Computed values

amorphous InGaZnO4 (cooled at 270 K/ps), O atom (bonded to 1 In, 1 Ga and 1 Zn; 3.97 Å from the defect) at an O vacancy (charge +2; the missing O was bonded to 1 In, 1 Ga and 1 Zn; nearest metals Zn at 1.7 Å, In at 2.1 Å, Ga at 2.9 Å, Zn at 3.2 Å and Zn at 3.5 Å) / r2SCAN meta-GGA (remark: such values missed their lab check; a learned potential made the glass; includes a lasting rearrangement of the glass) / ¹⁷O quadrupolar coupling constant C_Q: 5.14 MHz / EFG asymmetry parameter η: 0.58